Calculated properties

MgO (Fm-3m), Zr on Mg's site, charge +1, spin 1/2, about D4h symmetry by PBEsol on HSE06 geometries -> total spin population on the Mg atoms 0.07 electrons, total spin population on the O atoms 0.28 electrons, total spin population on the Zr atoms 0.64 electrons
interstitial H near the interface of HfO2 on GaN(0001), 5.1 Å into the GaN from interface 2, the N face, (000-1), of GaN against HfO2, bonded to 1 N at charge +1, bonded to 3 Ga at charge -1 by HSE06 (remark: one site in one model) -> total spin moment in charge state -1 0.00 μ_B, d$_{min}$ of the H atom (bond to Ga, q = -1) 1.813 Å, Q(H) from IAO analysis, charge state -1 -0.24 e
freestanding Hf$_{0.5}$Zr$_{0.5}$O$_{2}$ membrane with (100) faces and 6 cation layers, derived from the polar oIII polymorph (Pca2_1), polarization along c, Hf and Zr in alternating planes, 1×2 cell, clean surfaces, 2 Ga substituting for Hf and 1 O vacancy per 51 Å² cell, dopants in the central layers by r2SCAN+rVV10 (remark: not checked against measurements; the doped film is only metastable) -> average effective coordination number of Ga 3.95, avg. bond length (Ga) 1.873 Å, mean Bader charge q$_{B}$ of gallium 1.94 e, Ga–Ga nearest-neighbour separation 4.95 Å, shortest Ga–V_O distance 2.35 Å, average bond vector change in regions remote from the dopants 0.15 Å
corundum (aluminum(III) oxide), nitrogen-for-oxygen substitution (N$_{O}$), N↑ − N↓ equivalent to 0 μB at q = +3 and 1 μB at q = +2 by r²SCAN (remark: it has rearranged away from the named sites; one charge would lose its carrier to a band) -> offset ΔQ of the potential energy curve minima for charge states +3 and +2 3.35 amu^½ Å, maximum ionic displacement between the +3 and +2 charge states 0.53 Å
cubic ruthenium monoaluminide (Pm-3m), yttrium-for-aluminum substitution (Y$_{Al}$), chemical-potential range limited by precipitation of the pure elements or by vacancies forming spontaneously, without other compounds as competing phases by r²SCAN (remark: not checked against measurements) -> Y impurity formation energy in the Ru-rich limit, referenced to bulk Y 0.61 eV, Y impurity formation energy in the Al-rich limit, referenced to bulk Y 2.04 eV
aqueous-phase complexation reaction Zr(OH)$_{4}$(H$_{2}$O)$_{2}$ + C$_{3}$H$_{7}$NO$_{3}$ ⇌ Zr(C$_{3}$H$_{6}$NO$_{3}$)(OH)$_{3}$(H$_{2}$O) + 2 H$_{2}$O, ligand, in any protonation state: L-serinate by r2SCAN-D4/SMD//B3LYP-D4 with no outer waters (remark: not checked against measurements, and ωB97M-V/SMD's mean absolute error on binding constants is 9.3 log units) -> decimal logarithm of the equilibrium constant K at 25 °C 5.6
interstitial O atom beneath the Rh(100) surface, 3 O* per cell, areal density 5.2 nm⁻², weakest-binding one moved to its minimum-energy site 2.15–4.3 Å under the surface, other O* staying adsorbed by rev-vdW-DF2 (remark: metastable, as a structure with another adatom moved lies lower) -> smallest of the three oxygen vibration frequencies in the rigid-lattice approximation 296 cm^-1, O vibrational frequency (second highest of three modes, frozen lattice) 298 cm^-1, highest of the three O normal-mode frequencies in a rigid host 543 cm^-1
(0001) face of beta-Si$_{3}$N$_{4}$ carrying 6.0 NH$_{2}$ and 6.0 NH groups per square nanometer, etch step (*N)2(*NH)HfF + HF(g) → (*N)2HfF2···*NH2 (HF adding across the Hf-N back bond (to *NH); Hf in place of the reacting Si atom; the site also has a dative bond to *NH), supercell cross-section 1.50 nm² by rev-vdW-DF2//r2SCAN+rVV10 (remark: r2SCAN+rVV10 missed its lab check on barriers) -> E$_{a}$ (from the adsorbed state) 0.72 eV, E(TS) − E(separated reactants) -0.02 eV, activation energy of the reverse reaction 1.51 eV, overall energy barrier (largest rise from any state to a later one) 0.72 eV